compound  space group  system  functional  remark  result  lab value
GaN  -  lanthanum incorporated on the gallium sublattice  r2SCAN with HSE06 band edges  less sure for a partly filled d or f shell; the host's gap may be too narrow  charge-state transition level (1+/0) referenced to the VBM 0.34 eV; charge-state transition level (1+/0) under the CBM 2.87 eV  -
Rh_i in a-SiN:H ([H] = 20 at.%)  -  mean of per-cell minimum-energy sites  r2SCAN+rVV10 on r2SCAN geometries  not checked against measurements; the glass is a bond-switching model  charge-state transition level (1+/1-) referenced to the VBM 1.82 eV  -
corundum (Al2O3)  -  chromium incorporated on the aluminum sublattice, global-minimum configuration found for each charge state  HSE  not checked against measurements  charge-state transition level (1+/0) referenced to the VBM 1.50 eV; pressure coefficient of the energy separation from the VBM up to the (+1/0) level 8 meV/GPa; ∂(E_CBM − ε(+1/0))/∂P 44 meV/GPa  -
substitutional defect Cr_Pt in an unsupported 1T-PtSe2 sheet one monolayer thick  -  -  r2SCAN+rVV10  such values missed their lab check  charge-state transition level (1+/0) referenced to the VBM -0.20 eV; charge-state transition level (1+/0) under the CBM 1.77 eV; ε(+1/0) vs. vacuum -6.15 eV; charge-state transition level (0/1-) referenced to the VBM 0.59 eV; charge-state transition level (0/1-) under the CBM 0.98 eV; ε(0/-1) vs. vacuum -5.36 eV  -
monoclinic HfO2  P21/c  carbon incorporated on the oxygen sublattice, O site, CN = 4 (Hf), d_avg = 2.20 Å, M = 0 μB (q = 0), 1 μB (q = -1)  HSE  one charge is never the lowest (negative U)  charge-state transition level (0/1-) referenced to the VBM 2.88 eV; charge-state transition level (0/1-) under the CBM 2.84 eV  -
GaAs  -  hafnium incorporated on the gallium sublattice, μ_tot(q = +1) = 0 μB, μ_tot(q = 0) = 1 μB  r²SCAN  one charge would lose its carrier to a band; this method missed its lab check  charge-state transition level (1+/0) referenced to the VBM 1.08 eV; charge-state transition level (1+/0) under the CBM -0.13 eV  -
4H-SiC  P63mc  Al on Si's site, on the hexagonal site of Si, net spin 1 μB at charge 0 and 0 μB at charge -1  HSE  -  charge-state transition level (0/1-) referenced to the VBM 0.12 eV; charge-state transition level (0/1-) under the CBM 3.02 eV  SiC (4H, P63mc): defect level above the valence band = 190 meV (for Al, acceptor, shallower of two levels, thermal admittance spectroscopy), defect level above the valence band = 0.2 eV (for Al, acceptor)
β-Si3N4  P63/m  interstitial iridium atom, μ_tot(q = +3) = 0 μB, μ_tot(q = +2) = 1 μB  HISS  this method missed its lab check  charge-state transition level (3+/2+) referenced to the VBM 0.87 eV; charge-state transition level (3+/2+) under the CBM 5.76 eV  -